Simulation summary

crystal & space group & case & functional & remark & result \\
\hline
Ge1 Si3 Ti3 Zr1 & Pm & - & DFT-r2SCAN & - & density of states within about 0.2 eV of the Fermi level 0.339 states/eV per atom \\
CrSnF6 & R-3 & on the lattice of CuSnF6 & DFT-PBEsol & doubtful & largest spin moment on one atom 2.816 μB \\